{"formula": "ScMgPt2", "sg": "No. 65", "xc": "r²SCAN", "average Bader volume of Sc [Å³]": 9.8, "average Bader volume of Mg [Å³]": 5.3, "average Bader volume of Pt [Å³]": 25.7}